Calculated properties

silicon-I, O-F pair (O_i–F_i), charge 0, spin 1/2, about Cs symmetry, nucleus: Si with 4 Si at 2.34 to 2.36 Å, 5.39 Å from the atom with the most spin, mean of 2 alike / HSE06 (remark: this charge is never the stable one; the isotropic part lacks core polarization) / ²⁹Si isotropic hf coupling (A_xx + A_yy + A_zz)/3: -53.7 MHz / anisotropic ²⁹Si hyperfine constant b (A∥ = a + 2b): -3.18 MHz